- amorphous HfO2 with 6.7 OH per nm², reaction O-H* + Hf(NMe2)4 → O-Hf(NMe2)3* + HNMe2 (Hf(NMe2)4 = tetrakis(dimethylamido)hafnium) at a full inhibitor layer of ethanol (bound by EtOH + OH* → C2H5O* + H2O; 5.9 per nm²), less one molecule per cell,, 1.19 nm² cell, gas at 10 Pa: transition-state theory on HSE06-D3(BJ)//r2SCAN+rVV10 (remark: not checked against measurements; an unconfirmed saddle; one patch of a glass that a learned potential made; with estimated vibrations) Arrhenius activation energy at 250 °C, relative to the adsorbed state 1.07 eV, log10 of the rate constant from the adsorbed state in s⁻¹ at 250 °C -0.4, log10 of the rate constant of the reverse reaction in s⁻¹ at 250 °C 11.7, log10 of the reactive sticking coefficient at 250 °C -11.5
- a-SiO2 slab with 4.1 surface OH per nm², reaction [CHO2]* + Mo(CO)6 → [CHO2]Mo(CO)5* + CO at a full inhibitor layer of HCOOH (bound by HCOOH + OH* → CHO2* + H2O; 4.1 per nm²), in-plane cell area 1.45 nm², pressure of the gas 10 Pa: transition-state theory on ωB97M-V//r2SCAN+rVV10 (remark: not checked against measurements; from a constrained structure, not a true saddle; one patch of a glass that a learned potential made; the slab has a lower form; with estimated vibrations) Arrhenius activation energy at 250 °C, relative to the adsorbed state 1.33 eV, log10 of the rate constant from the adsorbed state in s⁻¹ at 250 °C 0.1, log10 of the rate constant of the reverse reaction in s⁻¹ at 250 °C 6.6, log10 of the reactive sticking coefficient at 250 °C -11.9
- clean Cu(111) surface, reaction Hf(OiPr)4 → C12H27HfO4* + H* (by C-H scission; Hf(OiPr)4 = tetraisopropoxohafnium) at a full inhibitor layer of aniline (bound by aniline → C6H6N* + ½ H2; 5.4 per nm²), less one molecule per cell,, in-plane cell area 1.48 nm², pressure of the gas 10 Pa: transition-state theory on optB88-vdW//r2SCAN+rVV10 (remark: not checked against measurements; with estimated vibrations) Arrhenius activation energy at 250 °C, relative to the adsorbed state 1.83 eV, log10 of the rate constant from the adsorbed state in s⁻¹ at 250 °C -5.7, log10 of the rate constant of the reverse reaction in s⁻¹ at 250 °C 7.9, log10 of the reactive sticking coefficient at 250 °C -15.1
- clean W(110) surface, reaction SiMe3(NEt2) → C7H18NSi* + H* (by C-H scission; SiMe3(NEt2) = (diethylamino)trimethylsilane), in-plane cell area 1.13 nm², pressure of the gas 10 Pa: transition-state theory on optB88-vdW//r2SCAN+rVV10 (remark: r2SCAN+rVV10 missed its lab check on sticking probabilities) Arrhenius activation energy at 250 °C, relative to the adsorbed state 0.41 eV, log10 of the rate constant from the adsorbed state in s⁻¹ at 250 °C 7.8, log10 of the rate constant of the reverse reaction in s⁻¹ at 250 °C 0.6, log10 of the reactive sticking coefficient at 250 °C -2.2
- amorphous Si3N4 with 4.3 NH2 and 4.3 NH per nm², reaction N-H* + WCl5 → N-WCl4* + HCl, 1.16 nm² cell, gas at 10 Pa: transition-state theory on optB88-vdW//r2SCAN+rVV10 (remark: r2SCAN+rVV10 missed its lab check on sticking probabilities; includes a surface proton's move; its edge-sharing tetrahedra may be unusually reactive; one patch of a glass that a learned potential made; other bonds change too; the slab has a lower form) Arrhenius activation energy at 250 °C, relative to the adsorbed state 0.74 eV, log10 of the rate constant from the adsorbed state in s⁻¹ at 250 °C 5.8
- Co native oxide surface model: wurtzite CoO(0001), 5.7 OH/nm², all bridging, reaction HfCl4 → HfCl3* + Cl*, in-plane cell area 1.40 nm², pressure of the gas 10 Pa: transition-state theory on optB88-vdW//r2SCAN+rVV10 (remark: r2SCAN+rVV10 missed its lab check on sticking probabilities; includes a rearrangement of the surface; this method nearly closes the oxide's gap) Arrhenius activation energy at 250 °C, relative to the adsorbed state 0.32 eV, log10 of the rate constant from the adsorbed state in s⁻¹ at 250 °C 9.2
- a-Al2O3 slab with 7.2 surface OH per nm², reaction Mo(MeCp)(CO)2(NO) → Mo(MeCp)(CO)(NO)* + CO (Mo(MeCp)(CO)2(NO) = dicarbonyl(methylcyclopentadienyl)(nitrosyl)molybdenum), in-plane cell area 1.11 nm², pressure of the gas 10 Pa: transition-state theory on r2SCAN+rVV10 (remark: this method missed its lab check on sticking probabilities; one patch of a glass that a learned potential made; the slab has a lower form) Arrhenius activation energy at 250 °C, relative to the adsorbed state 1.18 eV, log10 of the attempt frequency for reaction from the adsorbed state in s⁻¹ at 250 °C 11.9, log10 of the rate constant from the adsorbed state in s⁻¹ at 250 °C 0.5, log10 of the rate constant of the reverse reaction in s⁻¹ at 250 °C 7.2, log10 of the reactive sticking coefficient at 250 °C -8.4
- bare Ru(0001), reaction Hf(NMe2)4 → C8H23HfN4* + H* (by C-H scission; Hf(NMe2)4 = tetrakis(dimethylamido)hafnium) at a full inhibitor layer of methanethiol (bound by MeSH → CH3S* + ½ H2; 6.3 per nm²), less one molecule per cell,, 1.57 nm² cell, gas at 10 Pa: transition-state theory on rev-vdW-DF2//r2SCAN+rVV10 (remark: not checked against measurements; the inhibitors move aside, over an unknown barrier; with estimated vibrations) Arrhenius activation energy at 250 °C, relative to the adsorbed state 0.56 eV, log10 of the rate constant from the adsorbed state in s⁻¹ at 250 °C 7.7, log10 of the rate constant of the reverse reaction in s⁻¹ at 250 °C 9.4, log10 of the reactive sticking coefficient at 250 °C -12.5